Calculated properties

| crystal | space group | theory | result |
|---|---|---|---|
| Ti3Si | P42/n | r²SCAN | plasma frequency anisotropy ωp,mid/ωp,max along the principal axes 0.60; flat-surface absorptance averaged over the solar spectrum 45 %; light transmittance τv of a layer of thickness 10 nm under daylight illumination 24.2 %; plasmonic quality factor −ε1/ε2 at 555 nm 0.00; reflectance R at λ = 555 nm 52 %; ΔR between polarizations at 555 nm 1 points |
| tetragonal BiInSn | I41md, No. 109 | r²SCAN+rVV10 | plasma frequency anisotropy ωp,mid/ωp,max along the principal axes 1; flat-surface absorptance averaged over the solar spectrum 56 %; light transmittance τv of a layer of thickness 200 nm under daylight illumination 0.00 %; plasmonic quality factor −ε1/ε2 at 555 nm 0.00; reflectance R at λ = 555 nm 46 %; ΔR between polarizations at 555 nm 4 points |
| rhombohedral CN3Ti4 | R-3m, No. 166 | r²SCAN | plasma frequency anisotropy ωp,mid/ωp,max along the principal axes 1; flat-surface absorptance averaged over the solar spectrum 36 %; light transmittance τv of a layer of thickness 10 nm under daylight illumination 61 %; plasmonic quality factor −ε1/ε2 at 633 nm 0.65; reflectance R at λ = 633 nm 46 %; ΔR between polarizations at 633 nm 3 points |
| cubic NZn2Zr4 | Fd-3m, No. 227 | r²SCAN | plasma frequency anisotropy ωp,mid/ωp,max along the principal axes 1; flat-surface absorptance averaged over the solar spectrum 45 %; light transmittance τv of a layer of thickness 200 nm under daylight illumination 0.00 %; plasmonic quality factor −ε1/ε2 at 555 nm 0.00; reflectance R at λ = 555 nm 52 %; ΔR between polarizations at 555 nm 0 points |